## Br/Ge(100) at a coverage of 12.5 nm⁻² (substrate initially bare with p(2×2) buckled dimers), recoil ejection of GeBr2 from the surface, kick along the outward normal to the group GeBr2 as a whole, which has 2 Ge-Ge bonds to the surface and whose Ge lies 1.57 Å below the highest atom, 1.28 nm² cell at 0 K
r²SCAN results
average Ge-Ge bond length to the surface before the kick: 2.54 angstrom
⟨d(Ge-Br)⟩ within the group before the kick: 2.31 angstrom
Q_Bader(group) before recoil: 0.02 e

## AlH(CH3)2* → AlH(CH3)* + CH3* on iPr-amd-precovered (1.2 nm⁻²) Al/Ni-terminated NiAl(110), 1.64 nm² cell, iPr-amd: N,N'-diisopropylacetamidinate
harmonic transition-state theory on r2SCAN+rVV10//rev-vdW-DF2 results
remark: the same calculation in rev-vdW-DF2 missed its lab check on clean surfaces' barriers
log10(kf/s⁻¹) at 200 °C: 8.0
log10(kf/s⁻¹) at 300 °C: 8.7
log10(kf/s⁻¹) at 400 °C: 9.2
base-10 logarithm of the per-site reverse rate constant in s⁻¹ at 300 °C and unit coverages: 9.9
log₁₀ of the reaction probability per gas-surface collision at 300 °C, without blocking by the layer: 0.0

## 2H-AlN, nearest-neighbor B_Al–H_i pair, net spin 1 μB at charge 0 and 0 μB at charge -1, in a metastable form at charge 0
HSE06 results
remark: one charge is never the lowest (negative U); from an extrapolated curve; such barriers missed their lab check, and real ones can be far lower
hole capture barrier Eb (classical, CCD, initial charge state q = -1): 0.37 eV

## adlayer of MoCp on Si-terminated Mo5Si3(110), 1.01 nm² cell
RPBE//rev-vdW-DF2 results
remark: not checked against measurements; at best metastable in rev-vdW-DF2; a forced packing, past saturation; the program warned about an electronic state
adsorbate formation energy averaged over the layer, 6.0 nm⁻², with chemical potentials set by Mo(s), CH4(g) and H2(g): 8.18 eV

## HfO2 [Pca2_1], nearest-neighbor Y_Hf–Zr_Hf pair, charge +1, spin 1, about C1 symmetry, nucleus: Y with 7 O at 2.14 to 2.42 Å, part of the defect, 4.63 Å from the atom with the most spin
HSE06 results
remark: the electron may be partly the host's own; the isotropic part lacks core polarization
⁸⁹Y principal hyperfine coupling constant (smallest in magnitude): 0.08 MHz
⁸⁹Y principal hyperfine coupling constant (intermediate in magnitude): -0.90 MHz
largest-magnitude principal value of the ⁸⁹Y hyperfine tensor: -2.33 MHz

## Cl-terminated rutile TiO2(110) with terminal and bridging chlorine coverages of 2.6 and 2.6 nm⁻², respectively, etch step *TiCl + *O + HF(g) + H2O(g) → *TiCl-F + *O-H + H2O(g) (HF splitting its H-F bond over TiCl and O, with H2O as the proton's relay), 1.15 nm² cell
RPBE//r2SCAN+rVV10 results
remark: not checked against measurements; includes the strain of a crowded layer; other bonds change too; sensitive to the slab's thickness
E_rxn, isolated reactants to isolated products: -0.48 eV

## a-In–Ga–Zn–O with cation ratio In:Ga:Zn = 1:1:2, O atom (bonded to 1 In and 3 Zn; 3.50 Å from the defect) at an O vacancy holding two H (charge 0; as two H on metals; the missing O was bonded to 2 In and 2 Zn; nearest metals Zn at 1.8 Å, In at 2.2 Å, In at 2.4 Å, Zn at 2.6 Å and Ga at 3.3 Å)
HSE06 on r2SCAN geometries results
remark: such values missed their lab check; a learned potential made the glass
C_Q (e²qQ/h) of ¹⁷O: 3.33 MHz

## zircon (ZrSiO4), nearest-neighbor La_Zr–H_i pair, charge +2, spin 1, about C1 symmetry, nucleus: H with 1 O at 0.99 Å and 1 La at 2.67 Å, part of the defect, 6.53 Å from the atom with the most spin
DD-PBE0 on HSE06 geometries results
remark: the defect's images may have set the spin's place
isotropic component of the ¹H hyperfine tensor: -0.02 MHz
electron–nuclear dipolar coupling A_dip of ¹H (A∥ = A_iso + 2A_dip): 0.20 MHz
spin density integrated over the atom's Voronoi cell: 0.000 electrons